According to LDA, C15 V2Hf has a DOS within ~0.4 eV of EF of 1.819 states/eV per atom.